Simulation summary

Na$_3$InP$_2$ (sodium indium phosphide) in P2$_1$/c, substitutional Ge impurity at the In site (site 1 of 2), 1 of 8 replaced
functional: HSE06
remark: doubtful: it includes the strain energy of another functional's geometry
substitution energy E$_{sub}$: 1.29 eV

Mn$_2$CoGe (manganese cobalt germanide) in F$\bar{4}$3m, substitutional Bi impurity at the Co site, 1 of 8 replaced
functional: MS-B86bl
remark: doubtful: it includes the strain energy of another functional's geometry
substitution energy E$_{sub}$: 1.98 eV